DFT results

Task: estimate the CCSD(T)//ωB97X-D3(BJ) result for the gas-phase dissociative electron attachment e⁻ + Hf(MeCp) → Hf + MeCp⁻ (remark: not checked against measurements; spin-contaminated; an atom's spin-orbit lowering may be too small).
Answer: thermochemical threshold energy at 0 K 2.68 eV

Q: What does B2GP-PLYP-D3(BJ)//ωB97X-D3(BJ) give for the gas-phase ion-pair formation e⁻ + PCl2(OiPr) → PCl(OiPr)⁺ + Cl⁻ + e⁻ (remark: not checked against measurements)?
A: The thermochemical threshold energy at 0 K is 7.16 eV.

Task: estimate the B2GP-PLYP-D3(BJ)//ωB97X-D3(BJ) result for the gas-phase dissociative ionization e⁻ + Si(OEt)2 → Si(OEt)⁺ + OEt + 2 e⁻ (remark: not checked against measurements; a structure keeps a stray imaginary mode).
Answer: thermochemical threshold energy at 0 K 10.78 eV

Task: estimate the B2GP-PLYP-D3(BJ)//ωB97X-D3(BJ) result for the gas-phase dissociative ionization e⁻ + AgCl(CNMe) → AgCl + CNMe⁺ + 2 e⁻ (CNMe: methyl isocyanide) (remark: not checked against measurements).
Answer: thermochemical threshold energy at 0 K 13.01 eV

Task: estimate the r2SCAN-D4//ωB97X-D3(BJ) result for the gas-phase ion-pair formation e⁻ + InCl2(SMe) → InCl(SMe)⁺ + Cl⁻ + e⁻ (remark: not checked against measurements).
Answer: thermochemical threshold energy at 0 K 7.61 eV

Task: estimate the CCSD(T)//ωB97X-D3(BJ) result for the gas-phase ion-pair formation e⁻ + CoMe → Co⁺ + CH3⁻ + e⁻ (remark: not checked against measurements; spin-contaminated).
Answer: thermochemical threshold energy at 0 K 9.89 eV

Q: What does r2SCAN-D4//ωB97X-D3(BJ) give for dissociative electron capture by gaseous MoO2FCl to give MoO2Cl + F⁻ (remark: not checked against measurements)?
A: The thermochemical threshold energy at 0 K is 2.45 eV.

Task: estimate the PBE0-D3(BJ)//ωB97X-D3(BJ) result for the gas-phase dissociative electron attachment e⁻ + AlMe2(NHtBu) → AlMe(NHtBu)⁻ + CH3 (remark: not checked against measurements).
Answer: thermochemical threshold energy at 0 K 2.51 eV

Task: estimate the ωB97M-V//ωB97X-D3(BJ) result for gas-phase CO⁺ formation via e⁻ + ZrCl4(CO) → ZrCl4 + CO⁺ + 2e⁻ (remark: not checked against measurements).
Answer: thermochemical threshold energy at 0 K 14.44 eV

Task: estimate the ωB97M-V//ωB97X-D3(BJ) result for the gas-phase dissociative electron attachment e⁻ + RuCpH(CO)2 → RuCp(CO)2⁻ + H (remark: not checked against measurements).
Answer: thermochemical threshold energy at 0 K 1.44 eV

Q: What does CCSD(T)//ωB97X-D3(BJ) give for the gas-phase dissociative electron attachment e⁻ + C6H5Br → Ph⁻ + Br (parent molecule: bromobenzene) (remark: not checked against measurements)?
A: The thermochemical threshold energy at 0 K is 2.36 eV.

Q: What does B2GP-PLYP-D3(BJ)//ωB97X-D3(BJ) give for the gas-phase dissociative electron attachment e⁻ + SnF4(NHMe2) → SnF3(NHMe2) + F⁻ (remark: not checked against measurements)?
A: The thermochemical threshold energy at 0 K is 1.42 eV.